1. adsorbed SiBr on Mo(110) with preadsorbed Si at 14.3 atoms/nm², lateral cell area: 1.12 nm²: RPBE//rev-vdW-DF2 (remark: the same calculation in rev-vdW-DF2 missed its lab check on clean surfaces) formation energy referenced to gas-phase SiH₄, HBr and H₂ -0.83 eV, coverage-induced change in adsorption energy from the clean surface (positive if weaker) 1.26 eV
2. NH₂NH* on Ru(101̄5): r2SCAN+rVV10//rev-vdW-DF2 (remark: the same calculation in rev-vdW-DF2 missed its lab check) formation energy ΔE_f with respect to gaseous NH₃ and H₂ -0.06 eV